## baddeleyite-type HfO2, (11-1) facet
DFT-r2SCAN results
ionization energy: 6.83 eV

## Ir16ZnSi15 (Cm)
DFT-r2SCAN results
bulk modulus: 228 GPa

## monoclinic Be16Si16As31N (C2, #5)
r2SCANh results
computed band gap: 1.70 eV

## rhombohedral La2CCl (R-3m, #166), (10-14) facet
DFT-r2SCAN results
work function: 1.63 eV